Simulation summary

- tetragonal TiGeTe in P4/nmm, tetragonal: r2SCAN+rVV10 states at the Fermi level per eV per atom of its element (Ti 3d) 0.52, states at the Fermi level per eV per atom of its element (Ge 4s) 0.019, states at the Fermi level per eV per atom of its element (Ge 4p) 0.099, states at the Fermi level per eV per atom of its element (Te 5s) 0.006, states at the Fermi level per eV per atom of its element (Te 5p) 0.085
- cubic BiMn₃O₈ in P4₃32, cubic: r2SCAN+U mean Bader basin volume (Bi) 17.7 Å³, mean Bader basin volume (Mn) 6.7 Å³, mean Bader basin volume (O) 14.2 Å³